We ran ωB97M-V//ωB97X-D3(BJ) on the gas-phase dissociation Zr(OMe)4(NCMe)⁻ (rearranged) → Zr(OMe)3(NCMe) + OCH3⁻ (NCMe: acetonitrile) (remark: not checked against measurements; the ion may have a lower form) and found that its energy change on dissociation at 0 K is 2.91 eV.

We ran ωB97M-V//ωB97X-D3(BJ) on the gas-phase dissociation SbH(iPr)2⁻ → SbH(iPr)⁻ + iPr (remark: not checked against measurements; the ion is at best metastable) and found that its energy change on dissociation at 0 K is 0.30 eV.

When the gas-phase dissociation TiCl4(thf)⁻ → TiCl3(thf)⁻ + Cl (thf: tetrahydrofuran) is calculated with ωB97M-V//ωB97X-D3(BJ) (remark: not checked against measurements; far from the other functionals), the energy change on dissociation at 0 K is 4.26 eV.

We ran ωB97M-V//ωB97X-D3(BJ) on the gas-phase dissociation GeCl(NMe2)⁺ → GeCl + NMe2⁺ (rearranged) (remark: not checked against measurements) and found that its energy change on dissociation at 0 K is 0.70 eV.

We ran ωB97M-V//ωB97X-D3(BJ) on the gas-phase dissociation MoCl5(hmds)⁺ (rearranged) → MoCl5⁺ + hmds (hmds: bis(trimethylsilyl)amido) (remark: not checked against measurements; the ion is at best metastable) and found that its energy change on dissociation at 0 K is 3.26 eV.

We ran ωB97M-V//ωB97X-D3(BJ) on the gas-phase dissociation Ni(dmap)⁺ → Ni + dmap⁺ (rearranged) (dmap: 1-dimethylamino-2-propoxo) (remark: not checked against measurements; the double hybrid and the other functionals disagree) and found that its energy change on dissociation at 0 K is 1.62 eV.

When the gas-phase dissociation VH(NHMe)3⁺ → VH(NHMe)2⁺ + NHMe is calculated with ωB97M-V//ωB97X-D3(BJ) (remark: not checked against measurements; unsure, as CCSD(T) disagrees), the energy change on dissociation at 0 K is 3.49 eV.